Computed values

Task: estimate the HSE result for the monoclinic Co2Pt3Ni4 (001) surface [C2/m] (t_film = 11.1 Å) (remark: doubtful: it includes the strain energy of another functional's geometry).
Answer: surface energy 1.65 J/m2

Task: estimate the HSE result for a neutral Pd-on-Ni antisite defect (11-fold site) in monoclinic Zr3PdNi3As4 [Pm] (supercell size: 33 atoms).
Answer: density of states within about 0.4 eV of the Fermi level 0.189 states/eV per atom

Q: What does r2SCAN+SOC give for a Ba atom occupying a La lattice site (site 1 of 2) in hexagonal LaZnSn [P63/mmc] (1-in-12 replacement)?
A: The substitution energy is 0.45 eV.

Task: estimate the r²SCAN result for orthorhombic Mg2Cd3S5 [Imm2].
Answer: volume 24.3 Å³/atom

Q: What does MACE-MPA-0 (machine-learned potential) give for a neutral Ti monovacancy (next to 6 N) in rhombohedral Ti4NbCN4 [R-3m] (40-atom supercell, referenced to the pure elements)?
A: The formation energy is 3.78 eV.

Task: estimate the TM result for a Ta atom occupying a Zr lattice site (next to 3 S and 3 Se) in a sheet of Zr2TiS3Se3 (1-in-6 replacement) (remark: doubtful: it includes the strain energy of another functional's geometry).
Answer: substitution energy 1.71 eV

Task: estimate the r²SCAN result for a nanosheet of ScAgP2Se6.
Answer: calculated widest gap near the Fermi level 1.954 eV and calculated gap between filled and empty levels 1.954 eV

Task: estimate the optB88-vdW result for a Co atom occupying a Cu lattice site in tetragonal YCuBC [P4/nmm] (1-in-8 replacement).
Answer: density of states within about 0.4 eV of the Fermi level 0.312 states/eV per atom

Task: estimate the GGA-PBEsol result for B substituting for C in SrCO3 [Imm2] (1 in 8).
Answer: substitution energy -0.34 eV

Task: estimate the GGA-PBEsol result for the trigonal NaLiBe2P2 (11-20) surface [P-3m1] (t_film = 7.3 Å).
Answer: mean distance to the nearest neighbour 2.299 Å, distance between the film's outermost nuclei 5.661 Å and shortest distance between two atoms 2.076 Å

Task: estimate the GGA-PBEsol result for Bi substituting for Zr (site 1 of 2) in Hf3Zr4TaN8 [R-3m] (1 in 8).
Answer: density of states within about 0.4 eV of the Fermi level 0.356 states/eV per atom

Task: estimate the GGA-PBEsol result for monoclinic Ca2Pd2Sn3Ge [Cm].
Answer: formation energy -0.70 eV/atom

Task: estimate the BEEF-vdW result for the (110) surface of orthorhombic NiGe [Pnma] (5.8 Å film) (remark: doubtful: it includes the strain energy of another functional's geometry).
Answer: surface energy 1.50 J/m2

Task: estimate the vdW-DF2 result for the rhombohedral Mg4Pt2PdAg (11-20) surface [R-3m] (t_film = 11.2 Å).
Answer: work function 4.35 eV

Task: estimate the r²SCAN result for orthorhombic FrNa2Bi [Pmmn] (remark: doubtful).
Answer: lattice constant b 7.755 Å and lattice constant c 7.924 Å

Task: estimate the r²SCAN result for Bi2InS4I [C2/m].
Answer: electron effective mass 0.38 m_e

Q: What does SOGGA give for Ir3Co5 [I-4m2]?
A: The magnetic moment is 1.02 μB/atom.

Q: What does HSE give for a nanosheet of rhombohedral BiAsSe3 [R3m] (3 layers thick)?
A: The ionization potential is 5.81 eV.

Task: estimate the GGA-PBEsol result for the tetragonal Au4Cu4Ge (001) surface [I4/mmm] (t_film = 3.8 Å).
Answer: work function 4.90 eV

Task: estimate the GGA-PBEsol result for a neutral Si-on-Ge antisite defect (site 2 of 2) in monoclinic Ge2Si3C3 [Pm] (32-atom supercell, referenced to the pure elements).
Answer: formation energy -0.28 eV

Task: estimate the GFN1-xTB (tight binding) result for triclinic Si5CGe4 [P1].
Answer: density of states within about 0.4 eV of the Fermi level 0.074 states/eV per atom

Q: What does optB88-vdW give for orthorhombic Fr9Bi2Sb [Immm] (remark: doubtful: it includes the strain energy of another functional's geometry)?
A: The energy of mixing from Fr3Bi and Fr3Sb in the Fm-3m structure is 0.234 meV/atom.

Q: What does optB88-vdW give for a slab model of the (110) surface of BaZn (~11 Å thick)?
A: The density of states within about 0.2 eV of the Fermi level is 0.738 states/eV per atom.

Q: What does HSE06+D3(BJ) give for monoclinic SrCa3S2Cl4 [Pm]?
A: The bulk modulus is 29 GPa.